First-principles data

At the optB86b-vdW on r2SCAN geometries level, Zr(Rh) in RhSi [#62] (remark: not checked against measurements; may not be converged with the cell's size) shows a heat of solution of zirconium (references: bulk Zr and bulk Rh) of 1.50 eV.
According to PBEsol on r2SCAN geometries, Ga(Si) in Ti5Si3 [#193] (chemical-potential range limited by precipitation of the pure elements or by vacancies forming spontaneously, without other compounds as competing phases) (remark: not checked against measurements) has a solution energy of Ga under Ti-rich conditions, relative to bulk Ga of -1.28 eV and a solution energy of Ga under Si-rich conditions, relative to bulk Ga of 0.96 eV.
At the PBEsol on r2SCAN geometries level, Ir(Ti) in TiSi2 [#63] (remark: not checked against measurements) shows a heat of solution of iridium (references: bulk Ir and bulk Ti) of 2.54 eV.
According to DFT (r2SCAN), Mg(Ni) in Ni3Si [#221] (remark: not checked against measurements) has a heat of solution of magnesium (references: bulk Mg and bulk Ni) of 0.88 eV.
According to r2SCAN+rVV10 on r2SCAN geometries, nickel interstitial in amorphous GeO2 (+1 charge state, Fermi level at the middle of the gap, averaged over supercells using the most stable site in each) (remark: not checked against measurements; a learned potential made the glass) has an E_sol (ref. bulk Ni) of 0.46 eV and a dissolution energy with respect to a free Ni atom of -4.39 eV.
According to r2SCAN+rVV10 on r2SCAN geometries, a-SiO2 with one OH per six Si and one extra Ga atom (+2 charge state, Fermi level at the middle of the gap, averaged over supercells using the most stable site in each) (remark: not checked against measurements; the glass is a bond-switching model) has an E_sol (ref. bulk Ga) of 3.19 eV and a dissolution energy with respect to a free Ga atom of 0.16 eV.
At the r2SCAN+rVV10 on rescaled r2SCAN geometries level, Ar trapped at a vacancy of W in WC [P-6m2] (Ar next to 6 C and 7 W, including the vacancy's formation, Ar taken from Ar gas, removed W referred to the pure element) (remark: not checked against measurements) shows a solution energy without ZPE correction of 13.93 eV and a ΔE_sol (with r2SCAN ZPE correction) of 13.98 eV.
At the DFT (r2SCAN) level, F trapped at a vacancy of N in Ti2CN [I41/amd] (F next to 6 Ti, including the vacancy's formation, F taken from F2 gas, removed N referred to the pure element) (remark: not checked against measurements) shows a solution energy without ZPE correction of -1.08 eV and a dissolution energy including zero-point vibrational energy of -1.06 eV.
At the DD-PBE0 on r2SCAN geometries level, gallium interstitial in amorphous LaAlO3 (+3 charge state, Fermi level at the middle of the gap, averaged over supercells using the most stable site in each) (remark: not checked against measurements; a learned potential made the glass; the glass settled further in some cells) shows a dissolution energy with respect to a free Ga atom of -3.41 eV.
At the DFT (r2SCAN) level, He(i) in Ni2Al3 [#164] (ground-state configuration, 8 Al and 6 Ni around He, gaseous He as reservoir) (remark: not checked against measurements) shows a solution energy without ZPE correction of 1.72 eV and a dissolution energy including zero-point vibrational energy of 1.81 eV.
At the DFT (r2SCAN) level, Pd(i) in TaN [#187] (remark: not checked against measurements; it pushes an atom of N off its site) shows a solution energy of Pd relative to bulk Pd of 12.15 eV.
According to r2SCAN on r2SCAN+rVV10 geometries, one H2O molecule in borosilicate glass with a 4:15 molar ratio of boron to silicon (model composition Si30B8O72) (lowest-energy solute site in one amorphous cell, centred 2.06 Å from the nearest atom of the solute-free host, minimum solute–host separation r(O–B) = 1.70 Å) (remark: not checked against measurements; the glass is a bond-switching model) has a ΔE_sol (free gas → dissolved state, negative if exothermic) of -0.41 eV.